DFT results

rev-vdW-DF2//r²SCAN+rVV10 gives the reaction O-SiH2(NEt2)* + H2O → O-SiH2(OH)* + HNEt2 (co-reactant's ligand exchange; following O-H* + SiH2(NEt2)2 → O-SiH2(NEt2)* + HNEt2; the grafted Si is bonded to one O of the surface) on hydroxylated α-cristobalite SiO2(101) with 4.9 single silanols per nm² (1.63 nm² surface cell) (remark: r2SCAN+rVV10 missed its lab check on barriers; the saddle covers only part of the step) a barrier height referenced to the adsorbed state of 0.52 eV, an ETS relative to separated reactants of -0.12 eV, an activation energy of the reverse reaction starting from the adsorbed products of 0.94 eV and an overall energy barrier including desorption (largest rise from any state to a later one) of 0.86 eV.